Relaxed structures from a DFT study of cyclo[CH2CH2CH2CH2CH2CH2CH2CH2] adsorbed on Ir(100)

They can include metastable forms and reference structures, such as a clean host or a free molecule. Learned potentials proposed many of the starting structures, and made any amorphous part.

A slab (C8H16Ir80), relaxed in rev-vdW-DF2 with the first 48 atoms held:
104
Lattice="10.9144 0 0 0 10.9144 0 0 0 25" pbc="T T F"
Ir 0 0 6
Ir 2.729 0 6
Ir 5.457 0 6
Ir 8.186 0 6
Ir 0 2.729 6
Ir 2.729 2.729 6
Ir 5.457 2.729 6
Ir 8.186 2.729 6
Ir 0 5.457 6
Ir 2.729 5.457 6
Ir 5.457 5.457 6
Ir 8.186 5.457 6
Ir 0 8.186 6
Ir 2.729 8.186 6
Ir 5.457 8.186 6
Ir 8.186 8.186 6
Ir 1.364 1.364 7.929
Ir 4.093 1.364 7.929
Ir 6.822 1.364 7.929
Ir 9.55 1.364 7.929
Ir 1.364 4.093 7.929
Ir 4.093 4.093 7.929
Ir 6.822 4.093 7.929
Ir 9.55 4.093 7.929
Ir 1.364 6.822 7.929
Ir 4.093 6.822 7.929
Ir 6.822 6.822 7.929
Ir 9.55 6.822 7.929
Ir 1.364 9.55 7.929
Ir 4.093 9.55 7.929
Ir 6.822 9.55 7.929
Ir 9.55 9.55 7.929
Ir 0 0 9.859
Ir 2.729 0 9.859
Ir 5.457 0 9.859
Ir 8.186 0 9.859
Ir 0 2.729 9.859
Ir 2.729 2.729 9.859
Ir 5.457 2.729 9.859
Ir 8.186 2.729 9.859
Ir 0 5.457 9.859
Ir 2.729 5.457 9.859
Ir 5.457 5.457 9.859
Ir 8.186 5.457 9.859
Ir 0 8.186 9.859
Ir 2.729 8.186 9.859
Ir 5.457 8.186 9.859
Ir 8.186 8.186 9.859
Ir 1.361 1.366 11.82
Ir 4.093 1.362 11.816
Ir 6.823 1.365 11.819
Ir 9.551 1.367 11.827
Ir 1.364 4.094 11.819
Ir 4.094 4.096 11.818
Ir 6.824 4.091 11.822
Ir 9.549 4.091 11.822
Ir 1.368 6.824 11.817
Ir 4.094 6.823 11.822
Ir 6.819 6.82 11.82
Ir 9.549 6.822 11.816
Ir 4.091 9.548 11.82
Ir 6.818 9.548 11.815
Ir 1.364 9.552 11.82
Ir 9.551 9.552 11.817
Ir 2.73 0.003 13.641
Ir 5.457 0.001 13.639
Ir 2.736 2.728 13.636
Ir 5.45 2.727 13.637
Ir 0 5.469 13.633
Ir 2.726 5.455 13.641
Ir 5.458 5.455 13.642
Ir 8.189 5.463 13.641
Ir 2.727 8.186 13.641
Ir 5.458 8.187 13.641
Ir 8.186 8.185 13.638
Ir 10.913 8.184 13.638
Ir 8.177 10.9 13.637
Ir 0.01 2.731 13.656
Ir 8.177 2.734 13.662
Ir 0.003 10.907 13.65
H 8.495 2.489 15.775
H 10.746 2.79 15.814
H 10.574 0.561 15.98
H 8.162 0.084 16.224
H 0.911 4.037 16.441
H 9.56 4.759 16.634
H 7.098 2.135 16.794
C 8.2 2.144 16.818
C 0.178 3.285 16.778
C 10.151 0.345 16.994
C 8.66 0.697 17.011
H 1.765 1.882 16.989
H 10.218 10.163 17.089
C 9.904 4.024 17.386
C 0.916 2.235 17.602
C 8.689 3.193 17.827
H 8.234 0.34 17.969
H 7.869 3.902 18.025
C 0.119 1.005 18.068
H 10.264 4.617 18.246
H 0.85 0.266 18.431
H 1.362 2.73 18.483
H 8.891 2.694 18.789
H 10.412 1.258 18.943

A slab (C8H16Ir80), relaxed in rev-vdW-DF2 with the first 48 atoms held:
104
Lattice="10.9144 0 0 0 10.9144 0 0 0 25" pbc="T T F"
Ir 0 0 6
Ir 2.729 0 6
Ir 5.457 0 6
Ir 8.186 0 6
Ir 0 2.729 6
Ir 2.729 2.729 6
Ir 5.457 2.729 6
Ir 8.186 2.729 6
Ir 0 5.457 6
Ir 2.729 5.457 6
Ir 5.457 5.457 6
Ir 8.186 5.457 6
Ir 0 8.186 6
Ir 2.729 8.186 6
Ir 5.457 8.186 6
Ir 8.186 8.186 6
Ir 1.364 1.364 7.929
Ir 4.093 1.364 7.929
Ir 6.822 1.364 7.929
Ir 9.55 1.364 7.929
Ir 1.364 4.093 7.929
Ir 4.093 4.093 7.929
Ir 6.822 4.093 7.929
Ir 9.55 4.093 7.929
Ir 1.364 6.822 7.929
Ir 4.093 6.822 7.929
Ir 6.822 6.822 7.929
Ir 9.55 6.822 7.929
Ir 1.364 9.55 7.929
Ir 4.093 9.55 7.929
Ir 6.822 9.55 7.929
Ir 9.55 9.55 7.929
Ir 0 0 9.859
Ir 2.729 0 9.859
Ir 5.457 0 9.859
Ir 8.186 0 9.859
Ir 0 2.729 9.859
Ir 2.729 2.729 9.859
Ir 5.457 2.729 9.859
Ir 8.186 2.729 9.859
Ir 0 5.457 9.859
Ir 2.729 5.457 9.859
Ir 5.457 5.457 9.859
Ir 8.186 5.457 9.859
Ir 0 8.186 9.859
Ir 2.729 8.186 9.859
Ir 5.457 8.186 9.859
Ir 8.186 8.186 9.859
Ir 1.36 1.364 11.823
Ir 4.093 1.364 11.817
Ir 6.821 1.364 11.815
Ir 9.552 1.364 11.826
Ir 1.364 4.091 11.82
Ir 4.093 4.095 11.819
Ir 6.821 4.096 11.818
Ir 9.55 4.089 11.822
Ir 1.368 6.822 11.816
Ir 4.095 6.821 11.821
Ir 6.818 6.822 11.82
Ir 9.548 6.822 11.816
Ir 4.093 9.548 11.819
Ir 6.821 9.547 11.818
Ir 1.364 9.552 11.82
Ir 9.55 9.554 11.822
Ir 2.738 0 13.639
Ir 5.457 0.001 13.638
Ir 8.174 0 13.642
Ir 2.737 2.728 13.639
Ir 5.457 2.728 13.638
Ir 8.173 2.729 13.642
Ir 0 5.466 13.634
Ir 2.727 5.456 13.642
Ir 5.457 5.457 13.641
Ir 8.188 5.458 13.64
Ir 0 8.177 13.634
Ir 2.727 8.187 13.642
Ir 5.457 8.187 13.641
Ir 8.188 8.185 13.64
Ir 0.007 2.737 13.664
Ir 0.007 10.907 13.664
H 10.816 0.264 15.727
H 10.796 2.475 15.729
H 8.524 0.013 16.297
H 8.499 2.667 16.293
H 1.962 1.392 16.358
H 10.654 9.563 16.447
H 10.596 4.083 16.451
C 10.588 3.014 16.715
C 10.623 10.632 16.712
C 9.201 0.043 17.18
C 9.173 2.656 17.179
C 1.598 1.386 17.406
H 1.634 10.174 17.548
H 1.587 3.512 17.558
C 0.877 0.053 17.651
C 0.847 2.701 17.656
H 8.819 3.481 17.822
H 8.869 10.125 17.827
C 8.981 1.347 17.945
H 2.506 1.395 18.032
H 7.945 1.337 18.323
H 0.523 0.003 18.698
H 0.49 2.74 18.702
H 9.62 1.355 18.846

A slab (C8H16Ir80), relaxed in rev-vdW-DF2 with the first 48 atoms held:
104
Lattice="10.9144 0 0 0 10.9144 0 0 0 25" pbc="T T F"
Ir 0 0 6
Ir 2.729 0 6
Ir 5.457 0 6
Ir 8.186 0 6
Ir 0 2.729 6
Ir 2.729 2.729 6
Ir 5.457 2.729 6
Ir 8.186 2.729 6
Ir 0 5.457 6
Ir 2.729 5.457 6
Ir 5.457 5.457 6
Ir 8.186 5.457 6
Ir 0 8.186 6
Ir 2.729 8.186 6
Ir 5.457 8.186 6
Ir 8.186 8.186 6
Ir 1.364 1.364 7.929
Ir 4.093 1.364 7.929
Ir 6.822 1.364 7.929
Ir 9.55 1.364 7.929
Ir 1.364 4.093 7.929
Ir 4.093 4.093 7.929
Ir 6.822 4.093 7.929
Ir 9.55 4.093 7.929
Ir 1.364 6.822 7.929
Ir 4.093 6.822 7.929
Ir 6.822 6.822 7.929
Ir 9.55 6.822 7.929
Ir 1.364 9.55 7.929
Ir 4.093 9.55 7.929
Ir 6.822 9.55 7.929
Ir 9.55 9.55 7.929
Ir 0 0 9.859
Ir 2.729 0 9.859
Ir 5.457 0 9.859
Ir 8.186 0 9.859
Ir 0 2.729 9.859
Ir 2.729 2.729 9.859
Ir 5.457 2.729 9.859
Ir 8.186 2.729 9.859
Ir 0 5.457 9.859
Ir 2.729 5.457 9.859
Ir 5.457 5.457 9.859
Ir 8.186 5.457 9.859
Ir 0 8.186 9.859
Ir 2.729 8.186 9.859
Ir 5.457 8.186 9.859
Ir 8.186 8.186 9.859
Ir 1.365 1.362 11.821
Ir 4.093 1.363 11.818
Ir 6.824 1.367 11.815
Ir 9.552 1.367 11.82
Ir 1.361 4.092 11.818
Ir 4.095 4.092 11.816
Ir 6.824 4.094 11.82
Ir 9.549 4.091 11.822
Ir 1.364 6.821 11.819
Ir 4.092 6.824 11.821
Ir 6.819 6.822 11.821
Ir 9.549 6.818 11.818
Ir 1.367 9.55 11.821
Ir 4.091 9.548 11.827
Ir 6.82 9.549 11.818
Ir 9.55 9.552 11.816
Ir 5.47 0.012 13.637
Ir 8.187 -0.001 13.638
Ir 0.002 2.728 13.642
Ir 2.73 2.732 13.638
Ir 5.457 2.729 13.638
Ir 8.185 2.728 13.641
Ir 2.729 5.448 13.635
Ir 0.002 5.459 13.641
Ir 5.454 5.453 13.641
Ir 8.185 5.459 13.642
Ir 8.19 8.187 13.637
Ir 10.905 8.186 13.634
Ir 10.911 10.911 13.641
Ir 2.724 0.008 13.655
Ir 2.721 8.18 13.658
Ir 5.465 8.181 13.656
H 2.789 8.259 15.808
H 5.045 8.444 15.856
H 3.067 10.501 15.883
H 5.489 10.846 16.21
H 1.604 7.112 16.444
H 3.809 6.272 16.788
C 2.365 7.837 16.777
H 0.859 9.342 16.834
C 5.309 8.819 16.888
H 6.409 8.766 16.918
C 3.464 10.736 16.912
H 3.457 0.923 16.955
C 4.928 10.297 17.002
C 3.478 7.068 17.481
C 1.652 8.971 17.509
C 4.719 7.855 17.932
C 2.493 10.174 17.964
H 5.336 10.677 17.959
H 5.488 7.116 18.207
H 1.787 0.054 18.254
H 3.045 6.548 18.355
H 1.129 8.546 18.385
H 4.504 8.416 18.856
H 3.056 9.929 18.879

A slab (C8H16Ir80), relaxed in rev-vdW-DF2 with the first 48 atoms held:
104
Lattice="10.9144 0 0 0 10.9144 0 0 0 25" pbc="T T F"
Ir 0 0 6
Ir 2.729 0 6
Ir 5.457 0 6
Ir 8.186 0 6
Ir 0 2.729 6
Ir 2.729 2.729 6
Ir 5.457 2.729 6
Ir 8.186 2.729 6
Ir 0 5.457 6
Ir 2.729 5.457 6
Ir 5.457 5.457 6
Ir 8.186 5.457 6
Ir 0 8.186 6
Ir 2.729 8.186 6
Ir 5.457 8.186 6
Ir 8.186 8.186 6
Ir 1.364 1.364 7.929
Ir 4.093 1.364 7.929
Ir 6.822 1.364 7.929
Ir 9.55 1.364 7.929
Ir 1.364 4.093 7.929
Ir 4.093 4.093 7.929
Ir 6.822 4.093 7.929
Ir 9.55 4.093 7.929
Ir 1.364 6.822 7.929
Ir 4.093 6.822 7.929
Ir 6.822 6.822 7.929
Ir 9.55 6.822 7.929
Ir 1.364 9.55 7.929
Ir 4.093 9.55 7.929
Ir 6.822 9.55 7.929
Ir 9.55 9.55 7.929
Ir 0 0 9.859
Ir 2.729 0 9.859
Ir 5.457 0 9.859
Ir 8.186 0 9.859
Ir 0 2.729 9.859
Ir 2.729 2.729 9.859
Ir 5.457 2.729 9.859
Ir 8.186 2.729 9.859
Ir 0 5.457 9.859
Ir 2.729 5.457 9.859
Ir 5.457 5.457 9.859
Ir 8.186 5.457 9.859
Ir 0 8.186 9.859
Ir 2.729 8.186 9.859
Ir 5.457 8.186 9.859
Ir 8.186 8.186 9.859
Ir 1.364 1.368 11.822
Ir 4.092 1.366 11.82
Ir 6.821 1.362 11.819
Ir 9.55 1.362 11.818
Ir 1.366 4.093 11.826
Ir 4.089 4.093 11.823
Ir 6.821 4.093 11.817
Ir 9.55 4.093 11.815
Ir 1.365 6.818 11.822
Ir 4.093 6.819 11.82
Ir 6.822 6.824 11.819
Ir 9.55 6.824 11.818
Ir 1.362 9.55 11.816
Ir 4.096 9.55 11.816
Ir 6.824 9.55 11.821
Ir 9.547 9.55 11.819
Ir 0.002 0 13.64
Ir 5.455 0.001 13.642
Ir 8.186 0.001 13.641
Ir 5.466 2.729 13.639
Ir 8.185 2.729 13.638
Ir 10.901 2.728 13.642
Ir 5.466 5.457 13.639
Ir 8.186 5.457 13.638
Ir 10.902 5.458 13.642
Ir 0.002 8.187 13.64
Ir 2.729 8.195 13.634
Ir 5.455 8.185 13.642
Ir 8.186 8.185 13.641
Ir 2.729 10.905 13.634
Ir 2.736 2.72 13.664
Ir 2.736 5.465 13.663
H 2.6 2.983 15.723
H 2.635 5.193 15.723
H 0.302 2.812 16.285
H 0.347 5.467 16.293
H 2.386 1.377 16.448
H 4.688 4.051 16.352
H 2.488 6.811 16.442
C 2.387 2.446 16.71
C 2.447 5.743 16.708
C 0.975 2.817 17.172
C 1.024 5.43 17.176
C 4.324 4.059 17.401
H 4.299 1.935 17.549
H 4.376 6.186 17.545
C 3.563 2.75 17.65
C 3.613 5.397 17.647
H 0.612 1.995 17.814
H 0.699 6.264 17.824
C 0.792 4.126 17.939
H 5.232 4.044 18.026
H 10.67 4.145 18.316
H 3.208 2.712 18.696
H 3.26 5.449 18.693
H 1.43 4.113 18.841
